{"formula": "Ba2Ge (barium germanide)", "sg": "Pnma, no. 62", "case": "T = 300 K", "xc": "r²SCAN", "a-axis κ_ph within one 100 nm crystallite [W/(m·K)]": 0.65, "κ_L ∥ b (within one 100 nm grain) [W/(m·K)]": 0.68, "phonon thermal conductivity in the c direction inside one 100 nm grain [W/(m·K)]": 0.66}
{"formula": "inverse spinel nickel indium sulfide", "sg": "Imma, no. 74", "case": "T = 600 K", "xc": "r²SCAN", "a-axis κ_ph within one 100 nm crystallite [W/(m·K)]": 1.9, "κ_L ∥ b (within one 100 nm grain) [W/(m·K)]": 2.1, "phonon thermal conductivity in the c direction inside one 100 nm grain [W/(m·K)]": 1.9}
{"formula": "ZnBeTe2", "sg": "Pmn21", "case": "at 600 K", "xc": "r2SCAN+rVV10", "a-axis κ_ph within one 100 nm crystallite [W/(m·K)]": 5.0, "κ_L ∥ b (within one 100 nm grain) [W/(m·K)]": 3.5, "phonon thermal conductivity in the c direction inside one 100 nm grain [W/(m·K)]": 3.7}
{"formula": "PbMgO3 (lead magnesium oxide)", "sg": "R3c, no. 161", "case": "T = 300 K", "xc": "r²SCAN", "a-axis κ_ph within one 100 nm crystallite [W/(m·K)]": 5.4, "κ_L ∥ b (within one 100 nm grain) [W/(m·K)]": 5.4, "phonon thermal conductivity in the c direction inside one 100 nm grain [W/(m·K)]": 6.2}
{"formula": "ZnGaAsS", "sg": "R3m", "case": "at 600 K", "xc": "r²SCAN", "a-axis κ_ph within one 100 nm crystallite [W/(m·K)]": 4.9, "κ_L ∥ b (within one 100 nm grain) [W/(m·K)]": 4.9, "phonon thermal conductivity in the c direction inside one 100 nm grain [W/(m·K)]": 4.6}
{"formula": "Li3AmSb2", "sg": "P-3m1", "case": "at 300 K", "xc": "r²SCAN", "remark": "metallic, and in good metals electrons carry most of the heat; the lattice part leaves out scattering by electrons, so may be too high", "a-axis κ_ph within one 100 nm crystallite [W/(m·K)]": 2.9, "κ_L ∥ b (within one 100 nm grain) [W/(m·K)]": 2.9, "phonon thermal conductivity in the c direction inside one 100 nm grain [W/(m·K)]": 2.0}
{"formula": "lithium manganese silicate", "sg": "Pmn2_1, no. 31", "case": "T = 300 K", "xc": "r2SCAN+U", "a-axis κ_ph within one 100 nm crystallite [W/(m·K)]": 8.6, "κ_L ∥ b (within one 100 nm grain) [W/(m·K)]": 3.8, "phonon thermal conductivity in the c direction inside one 100 nm grain [W/(m·K)]": 5.8}
{"formula": "Rb3K5H8 (rubidium potassium hydride)", "sg": "R-3m, no. 166", "case": "T = 300 K", "xc": "r²SCAN", "a-axis κ_ph within one 100 nm crystallite [W/(m·K)]": 1.6, "κ_L ∥ b (within one 100 nm grain) [W/(m·K)]": 1.6, "phonon thermal conductivity in the c direction inside one 100 nm grain [W/(m·K)]": 1.5}
{"formula": "CaBiSe2F", "sg": "P4/nmm, no. 129", "case": "T = 300 K", "xc": "r2SCAN+rVV10", "a-axis κ_ph within one 100 nm crystallite [W/(m·K)]": 3.0, "κ_L ∥ b (within one 100 nm grain) [W/(m·K)]": 3.0, "phonon thermal conductivity in the c direction inside one 100 nm grain [W/(m·K)]": 0.54}
{"formula": "TlLuTe2 (thallium lutetium telluride)", "sg": "R-3m, no. 166", "case": "T = 300 K", "xc": "r2SCAN+rVV10", "a-axis κ_ph within one 100 nm crystallite [W/(m·K)]": 1.1, "κ_L ∥ b (within one 100 nm grain) [W/(m·K)]": 1.1, "phonon thermal conductivity in the c direction inside one 100 nm grain [W/(m·K)]": 0.80}
{"formula": "ZnAl2SeS3", "sg": "P1, no. 1", "case": "T = 600 K", "xc": "r²SCAN", "a-axis κ_ph within one 100 nm crystallite [W/(m·K)]": 2.8, "κ_L ∥ b (within one 100 nm grain) [W/(m·K)]": 2.9, "phonon thermal conductivity in the c direction inside one 100 nm grain [W/(m·K)]": 3.2}
{"formula": "r-boron nitride", "sg": "R3m, no. 160", "case": "T = 600 K", "xc": "r2SCAN+rVV10", "a-axis κ_ph within one 100 nm crystallite [W/(m·K)]": 130, "κ_L ∥ b (within one 100 nm grain) [W/(m·K)]": 130, "phonon thermal conductivity in the c direction inside one 100 nm grain [W/(m·K)]": 2.6}